| formula | space group | case | theory | computed band gap [eV] |
|---|---|---|---|---|
| C6H4F4Br2P2 | #2 | 1.5 GPa | r²SCAN+rVV10+SOC | 2.86 |